[PBEsol+D3] MgCu₃O₄ (magnesium copper oxide) (#221) (remark: doubtful: it includes the strain energy of another functional's geometry): energy of mixing ΔE_mix (reference states: MgO and CuO, both in space group Fm-3m) = -23.23 meV/atom
[r²SCAN+SOC] Lu₂CAt₂ (#164): near-Fermi-level density of states (DOS, window half-width ≈ 0.2 eV) = 0.139 states/eV per atom
[PBEsol] Ru2CoAl2 (I4/mmm), (001) surface, 14.0 Å film: mean nearest-neighbor separation = 2.506 Å, film thickness measured between the outermost atomic centers = 12.27 Å, minimum interatomic distance = 2.468 Å
[r²SCAN] Ca₅TaN₄F₂ (#38), neutral calcium vacancy (5-fold site), 36-atom cell (remark: doubtful: a missing or small moment may come from starting with too little spin, or none): near-Fermi-level density of states (DOS, window half-width ≈ 0.4 eV) = 0.080 states/eV per atom
[HSE06] intermetallic Y₃Ag₈, (001) film, about 11 Å thick ({210} on the underlying cubic axes), with Au for the outermost Ag: computed band gap E_g = 0.0 eV
[MACE-MPA-0 (machine-learned potential)] intermetallic SrCoNi₂ (#166): average volume per atom = 19 Å³/atom
[r²SCAN+D3(BJ)] AlSiCN (#156): computed band gap E_g = 3.9 eV
[HSE06] Pd₈Zn₂Sb (palladium zinc antimonide) (#12), (110) slab, 11.6 Å film (remark: doubtful: it includes the strain energy of another functional's geometry): γ_surf = 1.4 J/m^2
[HSEsol] intermetallic Hf₂TaIr (#123), (110) slab, 6.9 Å film: work function = 4.5 eV
[MGGAC] MgAu6Ag (P-6m2), neutral H interstitial, 24-atom cell: near-Fermi-level density of states (DOS, window half-width ≈ 0.4 eV) = 0.272 states/eV per atom
[r²SCAN] K₂VBr₆ (potassium vanadium bromide) (#225), (111) slab, 17.6 Å film: mean nearest-neighbor separation = 2.719 Å, film thickness measured between the outermost atomic centers = 14.87 Å, minimum interatomic distance = 2.462 Å
[r²SCAN] Hg₃CdSeSTe₂ (#6): average volume per atom = 31 Å³/atom